rev-vdW-DF2 on r2SCAN+rVV10 geometries predicts that 1T-HfSe<sub>2</sub> monolayer, free-standing, with adjacent upper-face and lower-face Se vacancies at minimum separation and one Bi atom (remark: not checked against measurements; may not be converged; the empty opening is metastable; leaving the opening costs more) has an energy barrier for passing through the monolayer from the landing site of 1.40 eV.
r2SCAN+rVV10 predicts that one Hf atom on free-standing monolayer 1H-MoS2 with two neighbouring S vacancies in the upper face (remark: not checked against measurements; from below, a trap on the path costs more to leave; leaving the opening costs more) has a through-sheet diffusion barrier from above, starting at the landing site of 3.95 eV and a permeation barrier through the sheet from the lower side, relative to the adsorption site where the atom lands of 1.11 eV.
RPBE on r2SCAN+rVV10 geometries predicts that one rhenium atom on an unsupported, defect-free monolayer of 1T-PtS<sub>2</sub> (remark: not checked against measurements; assumes that the spin changes freely) has an energy barrier for passing through the monolayer from the landing site of 1.54 eV and an E<sub>b</sub> for penetration through the sheet, from the most stable site of 1.73 eV.
RPBE on r2SCAN+rVV10 geometries gives Mn adatom on free-standing 1H-WSe<sub>2</sub> monolayer with a WSe_3 vacancy cut from the upper face, one W removed with three of its Se neighbours (remark: not checked against measurements; leaving the opening costs more) a through-sheet diffusion barrier from above, starting at the landing site of 0.12 eV and a permeation barrier through the sheet from the lower side, relative to the adsorption site where the atom lands of 0.04 eV.
r2SCAN+rVV10 gives isolated aluminum atom on a free-standing hexagonal BN monolayer with a single boron vacancy (remark: not checked against measurements; leaving the opening costs more) an energy barrier for passing through the monolayer from the landing site of 0.33 eV.
rev-vdW-DF2 on r2SCAN+rVV10 geometries gives single Zn atom on freestanding pristine monolayer WSe<sub>2</sub> in the 1H phase (remark: not checked against measurements) an energy barrier for passing through the monolayer from the landing site of 4.42 eV.
rev-vdW-DF2 on r2SCAN+rVV10 geometries predicts that isolated lithium atom on a free-standing hexagonal BN monolayer with a single nitrogen vacancy (remark: not checked against measurements) has a through-sheet diffusion barrier from above, starting at the landing site of 3.02 eV and a permeation barrier through the sheet from the lower side, relative to the adsorption site where the atom lands of 3.01 eV.
HSE06+rVV10 on r2SCAN+rVV10 geometries gives Y adatom on free-standing 1H-WS<sub>2</sub> monolayer with a WS_6 vacancy, one W removed with all six nearest S (remark: not checked against measurements; the empty opening is metastable; leaving the opening costs more) an energy barrier for passing through the monolayer from the landing site of 0.65 eV.
r2SCAN+rVV10 gives one Sr atom on free-standing monolayer 1H-WS2 with two S vacancies, one in each face and as close as they can be (remark: not checked against measurements) an energy barrier for passing through the monolayer from the landing site of 8.50 eV.
r2SCAN+rVV10 gives one Nb adatom on unsupported graphene with a hexagonal hexavacancy, one whole carbon ring taken out (remark: not checked against measurements; the atom falls into the opening, which then holds it; leaving the opening costs more) an energy barrier for passing through the monolayer from the landing site of 0.00 eV.
r2SCAN+rVV10 predicts that an isolated Ru atom on suspended defect-free single-layer 2H-MoS<sub>2</sub>, strained 2% biaxially in tension (remark: not checked against measurements; assumes that the spin changes freely) has an energy barrier for passing through the monolayer from the landing site of 2.25 eV.
r2SCAN+rVV10 gives one Pb atom on free-standing graphene with a six-atom hole (one ring) (remark: not checked against measurements; assumes that the spin changes freely; leaving the opening costs more) an energy barrier for passing through the monolayer from the landing site of 0.01 eV.
HSE06+rVV10 on r2SCAN+rVV10 geometries predicts that single Sc atom on freestanding pristine monolayer MoTe<sub>2</sub> in the 1H phase (remark: not checked against measurements; a trap on the path costs more to leave; assumes that the spin changes freely) has an energy barrier for passing through the monolayer from the landing site of 0.50 eV.
rev-vdW-DF2 on r2SCAN+rVV10 geometries gives one Zn atom on unsupported perfect graphene (remark: not checked against measurements) an energy barrier for passing through the monolayer from the landing site of 10.36 eV.
r2SCAN+rVV10 predicts that one Pt atom on free-standing graphene with a single C vacancy, at 4% biaxial tension (remark: not checked against measurements; leaving the opening costs more) has an energy barrier for passing through the monolayer from the landing site of 1.45 eV.
r2SCAN+rVV10 predicts that one magnesium atom on an unsupported, defect-free monolayer of 1T-HfSe<sub>2</sub> (remark: not checked against measurements; may not be converged) has an energy barrier for passing through the monolayer from the landing site of 3.23 eV.
RPBE on r2SCAN+rVV10 geometries predicts that one Ga atom on free-standing monolayer 1H-MoSe2 with two Se vacancies, one in each face and as close as they can be (remark: not checked against measurements) has an energy barrier for passing through the monolayer from the landing site of 2.60 eV.
rev-vdW-DF2 on r2SCAN+rVV10 geometries predicts that isolated indium atom on a free-standing hexagonal BN monolayer with a quadruple vacancy, formed by removing one B atom and the three atoms bonded to it (remark: not checked against measurements) has an energy barrier for passing through the monolayer from the landing site of 3.04 eV.
RPBE on r2SCAN+rVV10 geometries predicts that 1T-SnS<sub>2</sub> monolayer, free-standing, with one top-side S point vacancy and one Mn atom (remark: not checked against measurements; a trap on the path costs more to leave; from below, a trap on the path costs more to leave; assumes that the spin changes freely; this method shows no barrier at that structure) has a through-sheet diffusion barrier from above, starting at the landing site of -0.06 eV.
HSE06+rVV10 on r2SCAN+rVV10 geometries predicts that one Rh atom on free-standing monolayer 1H-MoS2 with three empty S columns about one ring (remark: not checked against measurements; assumes that the spin changes freely; leaving the opening costs more) has an energy barrier for passing through the monolayer from the landing site of 0.82 eV.
RPBE on r2SCAN+rVV10 geometries gives K adatom on free-standing 1H-WSe<sub>2</sub> monolayer with a WSe_6 vacancy, one W removed with all six nearest Se (remark: not checked against measurements; the empty opening is metastable; leaving the opening costs more) an energy barrier for passing through the monolayer from the landing site of 0.93 eV.
rev-vdW-DF2 on r2SCAN+rVV10 geometries gives one Li atom on free-standing monolayer graphene with a single C vacancy at 2% biaxial stretching (remark: not checked against measurements) an energy barrier for passing through the monolayer from the landing site of 2.38 eV.
rev-vdW-DF2 on r2SCAN+rVV10 geometries gives a single Na adatom on suspended graphene with a tetravacancy made by removing one C atom and its three neighbours, each of its 6 edge atoms terminated by one H (remark: not checked against measurements) an energy barrier for passing through the monolayer from the landing site of 0.63 eV.
r2SCAN+rVV10 predicts that single K atom on freestanding 1H-WS<sub>2</sub> monolayer with two adjacent S column vacancies (four S atoms missing) (remark: not checked against measurements) has an energy barrier for passing through the monolayer from the landing site of 5.55 eV.
RPBE on r2SCAN+rVV10 geometries gives one chromium atom on an unsupported, defect-free monolayer of 1T-ZrS<sub>2</sub> (remark: not checked against measurements; may not be converged; assumes that the spin changes freely) an energy barrier for passing through the monolayer from the landing site of 2.55 eV.
rev-vdW-DF2 on r2SCAN+rVV10 geometries predicts that Pt adatom on a free-standing 1H-MoS<sub>2</sub> monolayer with a nearest-neighbour S divacancy in the top layer (remark: not checked against measurements) has a through-sheet diffusion barrier from above, starting at the landing site of 4.26 eV and a permeation barrier through the sheet from the lower side, relative to the adsorption site where the atom lands of 1.57 eV.
rev-vdW-DF2 on r2SCAN+rVV10 geometries gives 1T-TiS<sub>2</sub> monolayer, free-standing, with adjacent upper-face and lower-face S vacancies at minimum separation and one In atom (remark: not checked against measurements; the empty opening is metastable; assumes that the spin changes freely) an energy barrier for passing through the monolayer from the landing site of 1.79 eV.
r2SCAN+rVV10 predicts that one Re atom on free-standing monolayer h-BN with a four-atom hole (one N and its three neighbours) (remark: not checked against measurements; the atom falls into the opening, which then holds it; leaving the opening costs more) has an energy barrier for passing through the monolayer from the landing site of 0.00 eV.
HSE06+rVV10 on r2SCAN+rVV10 geometries predicts that one Al atom on free-standing monolayer 1H-MoS2 with two S vacancies, one in each face and as close as they can be, at 6% biaxial tension (remark: not checked against measurements; leaving the opening costs more) has an energy barrier for passing through the monolayer from the landing site of 0.38 eV and an E<sub>b</sub> for penetration through the sheet, from the most stable site of 0.33 eV.
HSE06+rVV10 on r2SCAN+rVV10 geometries gives 1T-SnS<sub>2</sub> monolayer, free-standing, with one top-side S point vacancy and one Bi atom (remark: not checked against measurements; may not be converged; from below, a trap on the path costs more to leave) a through-sheet diffusion barrier from above, starting at the landing site of 2.35 eV and a permeation barrier through the sheet from the lower side, relative to the adsorption site where the atom lands of 1.62 eV.
r2SCAN+rVV10 predicts that Ni adatom on free-standing DV-graphene (remark: not checked against measurements; the atom falls into the opening, which then holds it; leaving the opening costs more) has an energy barrier for passing through the monolayer from the landing site of 0.00 eV.
rev-vdW-DF2 on r2SCAN+rVV10 geometries predicts that Ta/InSe monolayer with one upper-face Se monovacancy (one Ta atom, no substrate) (remark: not checked against measurements; may not be converged; a trap on the path costs more to leave; from below, a trap on the path costs more to leave) has a through-sheet diffusion barrier from above, starting at the landing site of 0.36 eV and a permeation barrier through the sheet from the lower side, relative to the adsorption site where the atom lands of 0.79 eV.